DFT results

HSE12s run on Pd2NiGe4 [R-3m], (11-20) surface, 3.9 Å film finished: calculated band gap = 0.0 eV
PET-OMat-S (machine-learned potential) run on monoclinic RhSc2GeSi [C2/m], Va(Sc)^0 defect (6-fold site), 30-atom host supercell, chemical potentials taken from the elemental phases finished: defect formation enthalpy ΔHf = 3.0 eV
r²SCAN+SOC run on hexagonal intermetallic Pt3Sn(0001) slab [P6_3/mmc], film 9.2 angstroms in thickness finished: work function Φ = 5.2 eV
LDA run on VN [I41md], Ni substituting for V, 1 in 18 (remark: doubtful: the moment doesn't fit the electron count, so bands are partly filled on this k-mesh) finished: net spin magnetic moment per cell = 0.586 μB, largest local magnetic moment (spin contribution) = 0.086 μB